Computed values

formula	symmetry	case	method	result
TaMn3	Fm-3m	(110) surface, slab: large	DFT-r2SCAN	r²SCAN ΔE_ads(H) -0.752 eV; r²SCAN adsorption energy of CO -2.18 eV; r2SCAN adsorption energy of H relative to that of CO 1.43 eV
Th3Pd12Hg intermetallic	Im-3m	(111) surface plane, slab: large	DFT-r2SCAN	r²SCAN ΔE_ads(H) -0.691 eV; r²SCAN adsorption energy of CO -1.61 eV; r2SCAN adsorption energy of H relative to that of CO 0.92 eV
molybdenum manganese boride (MoMn3B4)	Pm	(012) surface plane	DFT-r2SCAN	r²SCAN ΔE_ads(H) -0.62 eV
aluminum molybdenum sulfide (AlMo4S8)	F-43m	(110) surface plane, slab: large	DFT-r2SCAN	r²SCAN ΔE_ads(H) -0.23 eV